Calculated properties

crystal; symmetry; experiment; functional; result
monoclinic RbLiO2; P2_1/m; -; hybrid DFT (HSE06); "calculated least direct gap 4.39 eV; calculated band gap with spin-orbit coupling 4.36 eV"
tetragonal MgCd2ZnTe4; I-4; -; HSE06+D3; calculated band gap 2.28 eV
cubic Dy6Ni16Si7; Fm-3m; -; DFT (r2SCAN); bulk modulus 154 GPa
cubic Li3SbTe3; P2_13; -; r2SCAN+D4; formation energy -0.70 eV/atom
orthorhombic LiFeVO4; Imma; -; r2SCAN+U; calculated band gap 0.92 eV
orthorhombic AgB3O5; Pna2_1; -; hybrid DFT (HSE06); calculated band gap 4.46 eV
hexagonal ScIr3Sn2; P6/mmm; -; DFT (r2SCAN); volume 19.6 Å³/atom
tetragonal SrCa3Lu8O16; P-4m2; -; DFT (r2SCAN); calculated band gap 4.07 eV
orthorhombic CaV3O4; Cmmm; -; r2SCAN+U; magnetic moment 0.00 μB/atom
tetragonal NiRhAs; P4/nmm; -; DFT (r2SCAN); magnetic moment 0.00 μB/atom
rhombohedral InSnO2; R-3m; -; DFT (r2SCAN); "density 6.98 g/cm³; energy above competing phases 107 meV/atom; cohesive energy 4.24 eV/atom; states at Fermi level 0.12 per eV per atom"
tetragonal CeZr2C2N; P4/nmm; -; DFT-PBEsol; "shear modulus 118 GPa; Young's modulus 294 GPa"
tetragonal Cs2Ir2Cu4P5 (0 0 1); I4/mmm; -; DFT-PBEsol; surface energy 0.34 J/m2
triclinic Ni9Zn2Ga6Al; P1; -; DFT (r2SCAN); volume 11.8 Å³/atom
triclinic cobalt pyrovanadate (Co2V2O7); P-1; -; DFT (r2SCAN); "largest atomic moment 2.52 μB; magnetisation 0.00 T; lead of parallel spins over the best other order -5 meV per magnetic atom"
InF3; Pnma; "InF3 (R-3c): cohesive energy 4.31 eV per atom (heats of formation); InF3 (hexagonal, R-3c): density 4.39 g/cm³ (298 K)"; r2SCAN+rVV10; "density 5.90 g/cm³; cohesive energy 4.10 eV/atom"